Computed values

formula; space group; functional; E_surf [J m-2]
Al₂GaTa(110) surface; I4/mmm, #139; DFT-r2SCAN; 1.9
MgO₅Zn₄(130) surface; Pna2₁, #33; DFT-r2SCAN; 1.2